Calculated properties

[rVV10] orthorhombic tin(IV) sulfide (Ibam): average volume per atom = 29 Å³ per atom
[SevenNet-l3i5 (machine-learned potential)] B4 magnesia: frequency of the lowest Γ-point optical mode (negative values denote imaginary frequencies) = 184.1 1/cm